Computed values

Compound, Space group, Method, Remark, Formation energy [eV per atom]
monoclinic Sr₂Sb₂O₅, "C2/m, No. 12", SCAN, doubtful: it includes the strain energy of another functional's geometry, -2.10
cubic MgCuP, "F4̄3m, No. 216", PET-OMAD-S (machine-learned potential), -, -0.37
rhombohedral CrRu₂Sn, "R3̄m, No. 166", HSE06, -, -0.27
trigonal CsAg₂ScP₂O₈, "P3̄m1, No. 164", r2SCAN+D3(BJ)-ATM, -, -2.27
orthorhombic Cs₂La₂ZnCdS₆, "Amm2, No. 38", PET-OMat-S+D3(BJ) (machine-learned potential), -, -1.60
tetragonal Ca₂Li₂SeTeF₂, "P4mm, No. 99", vdW-DF, -, -2.51
tetragonal YPtInAl₄, "P4/mmm, No. 123", AM05, doubtful: it includes the strain energy of another functional's geometry, -0.58
Ba2Rh, P-3m1, PBEsol, -, -0.12
Al8P7As, P3m1, LDA, doubtful: it includes the strain energy of another functional's geometry, -0.61
orthorhombic Na₂SnBr₄, "Cmmm, No. 65", LDA, -, -1.47
rhombohedral NaRhSe₂, "R3̄m, No. 166", RPA@r2SCAN, -, -0.82
AuCuAl2Se4, I-4, PBEsol, -, -0.52